First-principles data

LDA predicts that the (100) surface of GeSiN2O in P21 (4.8 Å film) (remark: doubtful: it includes the strain energy of another functional's geometry) has a surface energy per unit area of 1.80 J m⁻². PBE+D3(BJ) predicts that a two-dimensional (2D) nanosheet of In4TeSe2S in Pm (2L) (remark: doubtful) has an IP of 5.65 eV. r2SCAN predicts that the (010) surface of ThWB4 in Cmmm (14.4 Å film) has a calculated E_gap of 0.00 eV. LDA gives the (001) surface of β-FeB in Pnma (7.9 Å film) (remark: doubtful: it includes the strain energy of another functional's geometry) a surface energy per unit area of 3.73 J m⁻².